Simulation summary

aluminium (Al) (space group Fm-3m, no. 225), random substitution of aluminum by arsenic, 2.9 per 100 lattice sites by GGA-PBEsol => typical dNN(As–As) 4.52 Å, typical interatomic distance from arsenic to the closest aluminum atom 2.79 Å, typical dNN(Al–Al) 2.82 Å